## La3Pd4Al4 (space group Immm)
DFT-r2SCAN results
Pd–Al nearest-neighbor distance: 2.62 Å
La–Pd nearest-neighbor distance: 3.00 Å

## MnP4O12 (space group C2/c)
r2SCAN+U results
P–O nearest-neighbor distance: 1.44 Å
Mn–O nearest-neighbor distance: 1.88 Å

## La3ZnN (space group P4/mbm)
r2SCAN+rVV10 results
La–N nearest-neighbor distance: 2.54 Å
La–Zn nearest-neighbor distance: 3.25 Å

## VTeSe4 (space group P-1)
r2SCAN+rVV10 results
Se–Se nearest-neighbor distance: 2.36 Å
V–Se nearest-neighbor distance: 2.50 Å
Te–Te nearest-neighbor distance: 2.73 Å

## Ta4C2SbAs (space group P-6m2)
DFT-r2SCAN results
Ta–C nearest-neighbor distance: 2.21 Å
Ta–As nearest-neighbor distance: 2.66 Å
Ta–Sb nearest-neighbor distance: 2.89 Å

## SrY3Ag4 (space group P4/mmm)
DFT-r2SCAN results
Y–Ag nearest-neighbor distance: 3.11 Å
Sr–Ag nearest-neighbor distance: 3.28 Å

## C14H12CdN6O2S2 (space group P2_1/c)
r2SCAN+rVV10 results
Cd–N nearest-neighbor distance: 2.32 Å

## V2FeRh3 (space group Cmmm)
DFT-r2SCAN results
V–Rh nearest-neighbor distance: 2.60 Å
Fe–Rh nearest-neighbor distance: 2.63 Å

## CaLa2Au3 (space group P4/mmm)
DFT-r2SCAN results
La–Au nearest-neighbor distance: 3.20 Å
Ca–Au nearest-neighbor distance: 3.22 Å

## C13H8BrI2NO (space group P-1)
r2SCAN+rVV10 results
H–O nearest-neighbor distance: 1.03 Å
C–H nearest-neighbor distance: 1.08 Å
C–N nearest-neighbor distance: 1.29 Å
C–O nearest-neighbor distance: 1.33 Å
C–C nearest-neighbor distance: 1.38 Å
C–Br nearest-neighbor distance: 1.90 Å

## Zr2Zn3 (space group Fdd2)
DFT-r2SCAN results
Zn–Zn nearest-neighbor distance: 2.48 Å
Zr–Zn nearest-neighbor distance: 2.81 Å

## K2LaIO6 (space group Fm-3m)
DFT-r2SCAN results
I–O nearest-neighbor distance: 1.88 Å
La–O nearest-neighbor distance: 2.36 Å
K–O nearest-neighbor distance: 3.01 Å

## Mg2MoPt9 (space group P4/mmm)
DFT-r2SCAN results
Mg–Pt nearest-neighbor distance: 2.74 Å
Mo–Pt nearest-neighbor distance: 2.75 Å
Pt–Pt nearest-neighbor distance: 2.75 Å

## Sr3Ag (space group Pnma)
DFT-r2SCAN results
Sr–Ag nearest-neighbor distance: 3.23 Å

## Hf3Mn2Co (space group Pmmm)
DFT-r2SCAN results
Hf–Mn nearest-neighbor distance: 2.71 Å
Hf–Co nearest-neighbor distance: 2.75 Å

## MnPd6Pt5 (space group Cmmm)
DFT-r2SCAN results
Pd–Pt nearest-neighbor distance: 2.71 Å
Mn–Pd nearest-neighbor distance: 2.74 Å
Mn–Pt nearest-neighbor distance: 2.74 Å
Pt–Pt nearest-neighbor distance: 2.75 Å

## Y4PdSi3 (space group Pmm2)
DFT-r2SCAN results
Si–Si nearest-neighbor distance: 2.50 Å
Pd–Si nearest-neighbor distance: 2.58 Å
Y–Pd nearest-neighbor distance: 2.95 Å
Y–Si nearest-neighbor distance: 2.96 Å

## Co3RhTe8 (space group C2/m)
r2SCAN+rVV10 results
Co–Te nearest-neighbor distance: 2.54 Å
Rh–Te nearest-neighbor distance: 2.62 Å

## Ca2Pt2Al (space group Immm)
DFT-r2SCAN results
Pt–Al nearest-neighbor distance: 2.52 Å
Ca–Pt nearest-neighbor distance: 3.06 Å

## Ru5PdGa6 (space group Immm)
DFT-r2SCAN results
Ru–Ga nearest-neighbor distance: 2.56 Å
Pd–Ga nearest-neighbor distance: 2.65 Å

## V6O7F5 (space group P1)
r2SCAN+U results
V–O nearest-neighbor distance: 1.84 Å
V–F nearest-neighbor distance: 1.94 Å

## Sr2H3Cl (space group P-3m1)
DFT-r2SCAN results
Sr–H nearest-neighbor distance: 2.40 Å
H–H nearest-neighbor distance: 2.62 Å
Sr–Cl nearest-neighbor distance: 3.15 Å

## Ce2Rh3Bi5 (space group Cmc2_1)
DFT-r2SCAN results
Rh–Bi nearest-neighbor distance: 2.72 Å
Ce–Rh nearest-neighbor distance: 2.74 Å
Ce–Bi nearest-neighbor distance: 3.28 Å

## Ba2NiZrS5 (space group Cmc2_1)
r2SCAN+rVV10 results
Ni–S nearest-neighbor distance: 2.25 Å
Zr–S nearest-neighbor distance: 2.48 Å
Ba–S nearest-neighbor distance: 3.03 Å